First-principles data

tetragonal intermetallic La₂Zn₃GaAl₄ (P4̄m2) by DFT-r2SCAN -> electrons per atom (filled shells, La 5d) 2.5, band centre from the Fermi level (filled shells, La 5d) -2.28 eV, electrons per atom (filled shells, La 4f) 0.2, band centre from the Fermi level (filled shells, La 4f) -1.67 eV, electrons per atom (filled shells, Zn 3d) 9.9, band centre from the Fermi level (filled shells, Zn 3d) -7.75 eV